{"formula": "one adsorbed Al atom on a (110)-oriented Cu substrate compressed by 3% along both in-plane directions", "xc": "transition-state theory on r2SCAN+rVV10", "remark": "not checked against measurements; the adatom is metastable, as it's lower once it enters or rearranges the surface; the prefactor is assumed, and may be tenfold off; only a scale, as the barrier is under 3 kT", "rate per path of hopping in the easiest direction (400 °C) [s⁻¹]": 5.9e+11}